Calculations on an O atom (bonded to 2 In and 1 Ga; 3.62 Å from the defect) at interstitial H (charge +1; as a hydroxyl; nearest metals Zn at 2.4 Å, In at 2.6 Å, In at 2.7 Å, Ga at 2.9 Å and In at 3.4 Å) in low-density a-InGaZnO4 (ρ = 5.53 g/cm³) with r²SCAN (remark: not checked against measurements; a learned potential made the glass; includes a lasting rearrangement of the glass; without the cell's charged background, about 0.2 eV higher per unit of positive charge; with the core hole its sign may differ) yield an O 1s XPS binding energy shift (initial-state approximation) referenced to the mean of all O sites in the defect-free film of 0.08 eV and an O 1s binding energy shift in the initial-state approximation, relative to the same atom without the defect of -0.01 eV.